Simulation summary

* CoF₄Li [P2₁, monoclinic]: r2SCAN net magnetic moment 0.0 μB per atom
* Mn2NBr [I-42d]: r2SCAN net magnetic moment 0.0 μB per atom